- diffusion of the pair of substitutional Ge and a vacancy on Si sites along the Σ5 (310)[001] symmetric tilt grain boundary in diamond-cubic Si, charge 0: HSE06 (remark: not checked against measurements; not relaxed in its magnetic state) segregation energy with respect to the identical defect in bulk silicon (negative = favourable) -1.82 eV